Computed values

Within r2SCAN+rVV10, a rearranged form of hydroxylated tetragonal SrTiO3(001), SrO-ended, with OH that bridge two Sr and lattice OH, after replacing 5.0 OH per nm² by F (1.21 nm² cell) (remark: from a provisional projection) is found to have a ⟨ICOHP⟩ of F–Sr bonds, added F bound to 2 Sr of -1.13 eV and an average F–Sr ICOBI of added F atoms coordinated to 2 Sr of 0.13.